formula	space group	functional	result
hexagonal MoMnGaC	P6<sub>3</sub>mc, hexagonal	r2SCAN	unscreened plasma energy of free electrons 2.96 eV; least unscreened plasma energy over polarisations 2.24 eV; lowest plasmon 20.19 eV; sunlight absorbed by an opaque piece 46 %; daylight through a 10 nm film 21 %; width of hyperbolic range 0.00 eV
trigonal Hf<sub>2</sub>S	P-3m1, trigonal	r2SCAN	unscreened plasma energy of free electrons 3.49 eV; least unscreened plasma energy over polarisations 3.02 eV; lowest plasmon 20.13 eV; sunlight absorbed by an opaque piece 49 %; daylight through a 10 nm film 22 %; width of hyperbolic range 0.00 eV
IrPdAs	P4/nmm	r2SCAN	unscreened plasma energy of free electrons 3.06 eV; least unscreened plasma energy over polarisations 2.75 eV; lowest plasmon 21.12 eV; sunlight absorbed by an opaque piece 47 %; daylight through a 10 nm film 18 %; width of hyperbolic range 0.00 eV
tetragonal LaZrTiIr<sub>2</sub>	I-4m2, tetragonal	r2SCAN	unscreened plasma energy of free electrons 3.33 eV; least unscreened plasma energy over polarisations 2.82 eV; lowest plasmon 12.47 eV; plasmonic quality −ε1/ε2 at 633 nm 0.16; sunlight absorbed by an opaque piece 46 %; daylight through a 10 nm film 28 %
monoclinic Y<sub>6</sub>RhP<sub>2</sub>S<sub>3</sub>	C2/m, monoclinic	r2SCAN	unscreened plasma energy of free electrons 2.41 eV; least unscreened plasma energy over polarisations 1.81 eV; lowest plasmon 16.39 eV; sunlight absorbed by an opaque piece 59 %; daylight through a 10 nm film 49 %; width of hyperbolic range 0.00 eV
tetragonal YMnRuSi<sub>2</sub>	I-4m2, tetragonal	r2SCAN	unscreened plasma energy of free electrons 3.75 eV; least unscreened plasma energy over polarisations 3.56 eV; lowest plasmon 16.92 eV; sunlight absorbed by an opaque piece 48 %; daylight through a 10 nm film 27 %; width of hyperbolic range 0.00 eV
tetragonal SrPd<sub>2</sub>InSi	P4/nmm, tetragonal	r2SCAN	unscreened plasma energy of free electrons 4.98 eV; least unscreened plasma energy over polarisations 4.16 eV; lowest plasmon 12.80 eV; plasmonic quality −ε1/ε2 at 633 nm 1.3; sunlight absorbed by an opaque piece 30 %; daylight through a 10 nm film 45 %
VBe12	I4/mmm	r2SCAN	unscreened plasma energy of free electrons 3.98 eV; least unscreened plasma energy over polarisations 3.28 eV; lowest plasmon 20.05 eV; sunlight absorbed by an opaque piece 45 %; daylight through a 10 nm film 28 %; width of hyperbolic range 0.00 eV
La2AgSe	Cmcm	r2SCAN+rVV10	unscreened plasma energy of free electrons 2.91 eV; least unscreened plasma energy over polarisations 1.55 eV; lowest plasmon 11.19 eV; plasmonic quality −ε1/ε2 at 633 nm 0.34; sunlight absorbed by an opaque piece 47 %; daylight through a 10 nm film 53 %
hexagonal Ag<sub>2</sub>Au<sub>6</sub>Si	P-62m, hexagonal	r2SCAN	unscreened plasma energy of free electrons 5.25 eV; least unscreened plasma energy over polarisations 4.78 eV; plasmonic quality −ε1/ε2 at 633 nm 1.2; sunlight absorbed by an opaque piece 27 %; daylight through a 10 nm film 30 %; width of hyperbolic range 0.00 eV
La2Pt4AuSn3	P-4m2	r2SCAN	unscreened plasma energy of free electrons 4.14 eV; least unscreened plasma energy over polarisations 2.50 eV; lowest plasmon 11.80 eV; plasmonic quality −ε1/ε2 at 633 nm 0.03; sunlight absorbed by an opaque piece 43 %; daylight through a 10 nm film 32 %
CaAg3Zn2	P63/mmc	r2SCAN	unscreened plasma energy of free electrons 6.47 eV; least unscreened plasma energy over polarisations 5.66 eV; lowest plasmon 3.02 eV; width of clear window above plasmon 0.00 eV; plasmonic quality −ε1/ε2 at 633 nm 1.3; sunlight absorbed by an opaque piece 20 %
tetragonal YSc<sub>2</sub>SnN	P4/mmm, tetragonal	r2SCAN	unscreened plasma energy of free electrons 3.78 eV; lowest plasmon 14.57 eV; sunlight absorbed by an opaque piece 53 %; daylight through a 10 nm film 47 %; width of hyperbolic range 0.00 eV; mean interband ε2 from 800 to 2500 nm 17
monoclinic Cu<sub>3</sub>TeS	P2<sub>1</sub>/m, monoclinic	r2SCAN+rVV10	unscreened plasma energy of free electrons 2.87 eV; least unscreened plasma energy over polarisations 1.82 eV; lowest plasmon 1.93 eV; width of clear window above plasmon 0.00 eV; sunlight absorbed by an opaque piece 60 %; daylight through a 10 nm film 73 %
monoclinic Mg<sub>4</sub>SnBi	C2/m, monoclinic	r2SCAN	unscreened plasma energy of free electrons 4.44 eV; least unscreened plasma energy over polarisations 3.28 eV; lowest plasmon 11.63 eV; sunlight absorbed by an opaque piece 52 %; daylight through a 10 nm film 29 %; width of hyperbolic range 0.16 eV
orthorhombic La<sub>2</sub>RhSe	Cmcm, orthorhombic	r2SCAN+rVV10	unscreened plasma energy of free electrons 3.40 eV; least unscreened plasma energy over polarisations 1.27 eV; lowest plasmon 11.15 eV; sunlight absorbed by an opaque piece 54 %; daylight through a 10 nm film 35 %; width of hyperbolic range 0.00 eV
BiPtTe	Pmn21	r2SCAN+rVV10	unscreened plasma energy of free electrons 4.51 eV; least unscreened plasma energy over polarisations 4.23 eV; lowest plasmon 16.37 eV; sunlight absorbed by an opaque piece 45 %; daylight through a 10 nm film 21 %; width of hyperbolic range 0.00 eV
hexagonal La<sub>2</sub>Ag<sub>6</sub>Al<sub>3</sub>	P-62m, hexagonal	r2SCAN	unscreened plasma energy of free electrons 3.44 eV; least unscreened plasma energy over polarisations 3.10 eV; lowest plasmon 9.55 eV; plasmonic quality −ε1/ε2 at 633 nm 0.84; sunlight absorbed by an opaque piece 35 %; daylight through a 10 nm film 34 %
trigonal Au<sub>3</sub>Sb<sub>2</sub>	P-3m1, trigonal	r2SCAN	unscreened plasma energy of free electrons 6.81 eV; least unscreened plasma energy over polarisations 6.11 eV; lowest plasmon 10.03 eV; plasmonic quality −ε1/ε2 at 633 nm 0.70; sunlight absorbed by an opaque piece 24 %; daylight through a 10 nm film 15 %
monoclinic Mg<sub>4</sub>PtAg	C2/m, monoclinic	r2SCAN	unscreened plasma energy of free electrons 6.57 eV; least unscreened plasma energy over polarisations 5.96 eV; lowest plasmon 10.96 eV; plasmonic quality −ε1/ε2 at 633 nm 0.70; sunlight absorbed by an opaque piece 26 %; daylight through a 10 nm film 25 %
hexagonal LaCu<sub>4</sub>Al<sub>6</sub>	P-6m2, hexagonal	r2SCAN	unscreened plasma energy of free electrons 4.39 eV; least unscreened plasma energy over polarisations 3.79 eV; lowest plasmon 15.13 eV; plasmonic quality −ε1/ε2 at 633 nm 0.30; sunlight absorbed by an opaque piece 34 %; daylight through a 10 nm film 15 %
Ag3Zn2	C2/c	r2SCAN	unscreened plasma energy of free electrons 8.11 eV; least unscreened plasma energy over polarisations 7.48 eV; plasmonic quality −ε1/ε2 at 633 nm 2.2; sunlight absorbed by an opaque piece 16 %; daylight through a 10 nm film 36 %; width of hyperbolic range 0.00 eV
LaMg2Cu2Ge2	R-3m	r2SCAN	unscreened plasma energy of free electrons 3.71 eV; lowest plasmon 14.07 eV; sunlight absorbed by an opaque piece 52 %; daylight through a 10 nm film 31 %; width of hyperbolic range 0.00 eV; mean interband ε2 from 800 to 2500 nm 13
monoclinic Co<sub>2</sub>Sb<sub>3</sub>Te	Pm, monoclinic	r2SCAN	unscreened plasma energy of free electrons 2.90 eV; least unscreened plasma energy over polarisations 2.04 eV; lowest plasmon 18.15 eV; sunlight absorbed by an opaque piece 49 %; daylight through a 10 nm film 17 %; width of hyperbolic range 0.00 eV